According to G₀W₀@r2SCAN, MgAu2 in Cmcm has a hot-electron lifetime at 2 eV (G0W0) of 16.3 fs, an electron inelastic mean free path λ at 2 eV in the G0W0 approximation of 20.3 nm, an electron inelastic mean free path λ at 5 eV in the G0W0 approximation of 3.7 nm, a G0W0 hole lifetime at 2 eV of 14.7 fs and a G0W0 hole inelastic mean free path at 2 eV of 11.6 nm.

According to r²SCAN, Ag₂ZrAl in Fm3̄m, #225 has an enthalpy of formation of -0.17 eV atom⁻¹.

At the Boltzmann equation in r2SCAN level, ScNb2O6 in P21/c (temperature: 300, grain: 50) shows an average lattice thermal conductivity at 300 K from the Boltzmann transport equation with r2SCAN of 3.49 W/m·K, a lowest directional κL at 300 K (r2SCAN, phonon BTE) of 3.05 W/m·K, a ratio of largest to smallest principal lattice thermal conductivity at 300 K from the phonon Boltzmann equation at the r²SCAN level of 1.35, a r2SCAN BTE mode-averaged phonon linewidth normalized by frequency at 300 K of 3.01 %, a wave-like tunneling fraction of the lattice thermal conductivity at 300 K from the Boltzmann transport equation with r2SCAN of 26.78 % and a r2SCAN orientationally averaged lattice thermal conductivity κ_lat for 50 nm grains at 300 K of 2.6 W/m·K.

At the r²SCAN level, Ti₂Si₂O₇ in C2/m, #12 shows a volume per atom of 11.0 Å³ per atom.

At the r²SCAN level, beta-tricadmium tellurate shows an enthalpy of formation of -1.33 eV atom⁻¹.

According to AMSET without the carriers' screening of phonons (r2SCAN's bands fitted to HSE06's, with spin-orbit coupling), potassium monogermanide in I4₁/acd, #142 has a hole mobility at 600 K (AMSET) of 4 cm²/Vs, an AMSET-calculated p-type power factor maximized over carrier concentration at 600 K of 1.4 μW/(cm K²), an AMSET thermopower at 600 K for 10¹⁹ cm⁻³ hole doping of 367 μV/K, a peak p-type ZT at 600 K with an assumed lattice thermal conductivity of 0.08, a hole drift mobility along the second-best axis at T = 600 K from AMSET of 4 cm²/Vs and a hole POP scattering rate at 600 K (undoped crystal) of 343.8 per ps.

At the r²SCAN level, potassium pentazolate in Pnma, #62 shows a total magnetic moment per atom of 0.00 μB/atom.

At the r²SCAN level, Sc₂Zr₂N₃ in C2/m, #12 shows a phonon-limited resistivity at 300 K along the most conductive direction (r2SCAN, with any spin-orbit correction) of 33.63 uOhm cm.

According to the bands' velocities (r2SCAN, with PBEsol's spin-orbit correction), Ta₅Se₂ in I4/mmm, #139 has a r2SCAN plasma energy including any spin-orbit correction of 3.28 eV.

According to r2SCAN+rVV10, disulphur dinitride(011) surface in P2₁/c, #14 has a surface energy σ of 0.17 J m⁻².

At the r²SCAN level, the (001) surface of CIPS (CuInP2S6) in Cc shows a surface energy σ of 0.04 J m⁻².

According to r²SCAN, iron distannide in I4/mcm, #140 has a plasma frequency anisotropy ωp,mid/ωp,max along the principal axes of 1, a solar absorptance of a flat surface of 37 %, a daylight transmittance at a film thickness of 200 nm of 0.00 %, a plasmonic figure of merit −ε′/ε″ at 555 nm of 0.00, a reflectivity R(λ = 555 nm) of 62 % and a reflectivity difference ΔR between polarisations at λ = 555 nm of 2 points.

At the r2SCAN+rVV10 level, tin(IV) sulfide(111) surface in Fd3̄m, #227 shows a valence band maximum below the vacuum level of 6.01 eV. In experiments on SnS2 (P-3m1), the ionisation energy is 6.44 eV (single crystal, 300 K, slight surface contamination, possible band bending, XPS).

At the r2SCAN+rVV10 level, ordered HgTe₀.₇₅S₀.₂₅ in P4̄m2, #115 shows an enthalpy of formation of -0.15 eV atom⁻¹.

At the r²SCAN level, FeCo₆ in C2/m, #12 shows a bulk modulus K of 204 GPa.

At the r²SCAN level, ZnSc₂Se₄ spinel shows a largest eigenvalue of κ_lat (r2SCAN, phonon BTE, T = 300 K) of 6.62 W/m·K.

According to HSEsol, LiGaSn₂Se₆ in Cc, #9 has a volume per atom of 29.1 Å³ per atom.

According to the Boltzmann equation for a metal (r2SCAN, scaled by Ziman's formula, with PBEsol's spin-orbit correction), Ta₂Nb₂C₃ in C2/m, #12 has a r2SCAN Ziman electron-phonon resistivity at 77 K, SOC-corrected where applicable of 2.73 uOhm cm.

At the r2SCAN+rVV10 level, CuHg₂Te₃(121) surface in Imm2, #44 shows a surface energy σ of 0.40 J m⁻².

According to HSE06, with r2SCAN's spin-orbit correction, ZnInAlTe₄ in P2/m, #10 has a calculated absorber energy bandgap (Eg) in the photodiode of 0.97 eV.

At the HSE06, of the electrons alone, at long wavelengths level, La2ZrO5 in Pnma shows an optical birefringence of 0.018 and a refractive index n of 1.939.

According to r²SCAN, Sr4OF6 in P42/nmc has a G of 30 GPa and a Young's modulus of elasticity of 79 GPa.

At the PBEsol level, Ba₃In in P6₃/m, #176 shows a total magnetic moment per atom of 0.00 μB/atom.

According to r2SCAN, with a whole hole, Be₂Ge₂AsP₃ in C2, #5 (element: Be, hole: whole) has a first-inflection energy of the beryllium K absorption edge with a full 1s core hole of 113.3 eV, a position of the lowest-energy peak in the beryllium K-edge X-ray absorption spectrum calculated with a full 1s core hole of 115.7 eV, a σ_abs at the first Be K-edge XAS peak (FCH) of 5.640 Mb and a Be K-edge XANES main peak position with a full core hole of 115.7 eV.